Computed values

## ZrSe5 (Cmcm)
r2SCAN+rVV10 results
density: 5.11 g/cm^3
decomposition energy (negative if stable): 37 meV/atom
energy of cohesion: 4.04 eV/atom
DOS at the Fermi level: 0.01 per eV per atom

## olivine-type magnesium thioaluminate
r2SCAN+rVV10 results
density: 2.57 g/cm^3
decomposition energy (negative if stable): -28 meV/atom
energy of cohesion: 4.50 eV/atom

## Sc₄S₃ (Cmmm)
r2SCAN meta-GGA results
density: 3.42 g/cm^3
decomposition energy (negative if stable): 10 meV/atom
energy of cohesion: 5.36 eV/atom
DOS at the Fermi level: 0.47 per eV per atom

## Ca₂TiO₄ (Fd3̄m)
r2SCAN meta-GGA results
density: 3.40 g/cm^3
decomposition energy (negative if stable): 88 meV/atom
energy of cohesion: 6.19 eV/atom

## Ba₂InIrO₆ (P3̄m1)
r2SCAN meta-GGA results
density: 7.77 g/cm^3
decomposition energy (negative if stable): 20 meV/atom
energy of cohesion: 5.11 eV/atom
DOS at the Fermi level: 0.11 per eV per atom

## Zr₄Zn₃ (P6/mmm)
r2SCAN meta-GGA results
density: 7.07 g/cm^3
decomposition energy (negative if stable): 19 meV/atom
energy of cohesion: 4.14 eV/atom
DOS at the Fermi level: 0.87 per eV per atom

## Ni2Ge3O8 (C2/m)
r2SCAN meta-GGA results
density: 5.83 g/cm^3
decomposition energy (negative if stable): 83 meV/atom
energy of cohesion: 4.92 eV/atom

## Hf5Ga3 (P63/mcm)
r2SCAN meta-GGA results
density: 11.74 g/cm^3
energy of cohesion: 5.55 eV/atom
DOS at the Fermi level: 0.667 per eV per atom